[RPBE//rev-vdW-DF2] surface reaction WOCl4_ad → WOCl3_ad + Cl_ad on Si-terminated WSi2(112) (tetragonal phase) in the presence of 5.6 coadsorbed I per nm², lateral cell area: 1.24 nm² (remark: the layer has a lower arrangement that the search missed; the barrier may be too high, as the path starts above the reactants' lowest state; the saddle has no imaginary mode on a rigid slab; the surface itself rearranges; the layer rearranges into a higher form than its reference, and a lower one may exist; may include a further rebuilding of the surface; it binds differently on the clean surface; the clean surface's value is doubtful): ΔETS relative to the clean surface (gas-phase reference for both) = 2.69 eV